{"compound": "Sr24MgIr7O48", "space_group": "P-1", "method": "r2SCAN", "density [g/cm³]": 6.22, "energy above competing phases [meV/atom]": 41, "cohesive energy [eV/atom]": 5.17}